Calculated properties

compound & space group & case & functional & remark & result & expt. \\
\hline
CaAs$_2$ & P2$_1$/m & - & BLYP+D3(BJ) & doubtful: it includes the strain energy of another functional's geometry & energy of formation -0.92 eV per atom & - \\
MgZn5STe2Se3 & Pm & - & DFT-r2SCAN & - & volume 24.6 Å³ per atom & - \\
FeB4 & Pnnm & - & DFT-r2SCAN & - & density of states within about 0.2 eV of the Fermi level 0.344 states/eV per atom & - \\
TiPdSi & Pnma & (110) surface plane, 4.8 Å film & r²SCAN+D3(BJ) & - & work function 4.51 eV & - \\
CaCu$_4$SbAs & Cmmm & - & DFT-PBEsol & - & volume 16.4 Å³ per atom & - \\
AlSb & P4$_2$/mnm & (101) surface plane, 11.3 Å film & SOGGA & - & electron affinity 4.07 eV & AlSb (zincblende, F-43m): electron affinity = 3.6 eV (300 K) \\
Rb$_2$PdAgF$_6$ & I4/mmm & calcium dopant on a rubidium site, 1 in 6 & DFT-PBEsol & - & lattice constant a 6.143 Å; lattice constant c 8.578 Å; mean distance from the doped site to its 12 nearest neighbours 2.754 Å; change in volume per atom 0.165 % & - \\
MgZr$_3$Pt$_2$PdAl$_2$ & Cm & neutral aluminum on the platinum site, 27-atom cell & DFT-r2SCAN & - & mean outward shift of the defect site's first shell of neighbours 0.065 Å; largest shift of a host atom 0.205 Å & - \\
Ba$_2$HgS$_3$ & Pnma & neutral vacant sulfur site (site 2 of 3), 48-atom cell, from the pure elements & r²SCAN+SOC & doubtful: it includes the strain energy of another functional's geometry & defect formation energy 2.13 eV & - \\
MoPtPdNi & P4mm & neutral platinum on the nickel site, 32-atom cell & optPBE-vdW & - & density of states within about 0.4 eV of the Fermi level 0.888 states/eV per atom & - \\
Cr$_3$N & P6$_3$22 & (11-20) surface plane, 6.9 Å film & DFT-HSE06 & - & density of states within about 0.2 eV of the Fermi level 0.449 states/eV per atom & - \\
Fe$_2$RhAu & P4/mmm & - & DFT-r2SCAN & - & lattice constant a 3.885 Å; lattice constant c 3.723 Å & - \\